{"formula": "Al4PAs3", "sg": "Amm2", "xc": "DFT (LDA)", "V/N [Å^3/atom]": 21.7}